First-principles data

[r2SCAN meta-GGA] (010)-oriented monoclinic CuMnBiSe₃ surface in No. 11, 7.9 Å thick film (remark: not the ground state): ionisation energy = 5.19 eV
[r2SCAN meta-GGA] BaCuBSe3 in C2/m: calculated VBM–CBM gap = 1.06 eV
[r2SCAN meta-GGA] Pd15AgSn4 in P4/mmm, Bi substituting for Sn (site 2 of 2), 1 in 8: N(E) within ~0.4 eV of EF = 0.562 states/eV per atom
[DFT-LDA] Nb₄W₃Mo₄, slab cut parallel to the (110) plane, around 9 Å in thickness, indices relative to the ordered structure's axes, outermost W exchanged for Cr: calculated VBM–CBM gap = 0.00 eV